According to r2SCAN+rVV10, a freestanding (110)-oriented ZrO<sub>2</sub> thin film 8 cation layers thick, cut from the ferroelectric orthorhombic Pca2_1 phase (polar axis along c, 1 HF adsorbed on each surface per 37 Å² cell) (remark: not checked against measurements; sensitive to the arrangement of H; the k-mesh can miss a band edge) has an electron affinity (from the bulk band edge, mean of both faces) of 3.15 eV.

At the r2SCAN+rVV10 level, a freestanding (101)-oriented HfO<sub>2</sub> thin film 8 cation layers thick, cut from the ferroelectric orthorhombic Pca2_1 phase (polarization along c, NH substituted for O on both surfaces, 1 per surface per 36 Å² cell) (remark: not checked against measurements; it may have no barrier to the lower form; sensitive to the arrangement of H; only metastable; the k-mesh can miss a band edge) shows an electron affinity (from the bulk band edge, polarization's positive face) of 0.43 eV and an electron affinity (from the bulk band edge, polarization's negative face) of 2.29 eV.